Calculated properties

rev-vdW-DF2//r2SCAN+rVV10 run on adsorbate-free RuO2(110), reaction H2S → SH* + H* (dissociative adsorption), lateral cell area of 1.18 nm² (remark: not checked against measurements; its electronic state is in doubt; r2SCAN+rVV10's magnetism here may be an artefact) finished: adsorption energy before reaction (negative if bound) = -1.35 eV, reaction energy (from the separated reactants to the product) = -1.87 eV
PBEsol on HSE06 geometries run on BN (space group #216), Si-vacancy pair (Si_{B}–Vac_{B}), charge 0, spin 1, about Cs symmetry, nucleus: B with 4 N at 1.52 to 1.59 Å, 3.06 Å from the atom with the most spin, mean of 2 alike finished: isotropic ¹¹B hyperfine coupling a = -4.27 MHz, axial ¹¹B hyperfine coupling b (A∥ = a + 2b) = 1.14 MHz, quadrupole coupling eQVzz/h of ¹¹B = -0.53 MHz, net spin on the atom (in its Voronoi cell) = 0.004 electrons